According to r2SCAN, a Ga atom (bonded to 4 O; 3.29 Å from the defect) at an O vacancy holding one H (charge -1; as H on metal; the missing O was bonded to 2 In, 1 Ga and 1 Zn; nearest metals In at 1.6 Å, In at 2.0 Å, Zn at 2.2 Å, Ga at 3.3 Å and Ga at 3.4 Å) in InGaZnO₄ with an amorphous structure (remark: such values missed their lab check; a learned potential made the glass; metals trap two of the electrons, and in HSE06 such forms are almost never as stable as charge +1) has a ⁷¹Ga NMR quadrupolar coupling parameter C_Q of -11.7 MHz and a ηQ of 0.66.